α-cristobalite SiO2(101) with 4.9 single silanols per nm², reaction O-H* + SiHMe(OEt)2 → O-SiHMe(OEt)* + EtOH (first ligand exchange), 1.63 nm² cell; r²SCAN+rVV10; saddle-point distance R(H···O) of the bond formed in the reaction 1.14 Å; saddle-point distance R(Si···O) of the bond formed in the reaction 2.02 Å; saddle-point distance R(O···H) of the bond broken in the reaction 1.28 Å; saddle-point distance R(Si···O) of the bond broken in the reaction 1.80 Å; TS imaginary frequency (lower bound) 692 cm-1
clean Al(111), reaction OMe* + H* → MeOH (ligand's removal by adsorbed hydrogen; following MeOH → OMe* + H*), 1.10 nm² cell; r²SCAN+rVV10; TS distance between the H and O atoms that become bonded 1.36 Å; TS bond length of the shorter of the two H–Al bonds that are cleaved 2.06 Å; TS bond length of the longer of the two H–Al bonds that are cleaved 3.50 Å; TS bond length r(O–Al), shortest of 3 bonds broken in the reaction 1.85 Å; TS bond length r(O–Al), longest of 3 bonds broken in the reaction 3.82 Å; lower bound on the TS imaginary frequency 1313 cm-1
bare monoclinic WO3(001), reaction N2H4 → NHNH2* + H* (dissociative adsorption), 1.08 nm² cell; r²SCAN+rVV10 (remark: charge probably enters the slab's conduction band, so it's sensitive to the k-mesh and method); TS distance between the H and O atoms that become bonded 1.13 Å; TS distance between the N and W atoms that become bonded 2.67 Å; transition-state interatomic distance of the H–N bond broken in the reaction 1.39 Å; lower bound on the TS imaginary frequency 328 cm-1